Simulation summary

## w-AlN, aluminum-site sodium, charge +2, spin 1, about C3v symmetry, nucleus: Al with 4 N at 1.86 to 1.92 Å, 1.92 Å from the atom with the most spin, mean of 3 alike
r2SCAN on HSE06 geometries results
remark: the ground state is unsure; may be spin-contaminated; the isotropic part lacks core polarization
isotropic hyperfine parameter a for ²⁷Al: -13.1 MHz
b(²⁷Al) = (A∥ − A_iso)/2: 0.39 MHz

## α-Al2O3 in R-3c, aluminum-site palladium, charge -2, spin 1/2, about C1 symmetry, nucleus: Al with 6 O at 1.82 to 2.07 Å, 2.8 Å from the atom with the most spin
HSE06 results
remark: the isotropic part lacks core polarization
isotropic hyperfine parameter a for ²⁷Al: -3.44 MHz
b(²⁷Al) = (A∥ − A_iso)/2: 0.77 MHz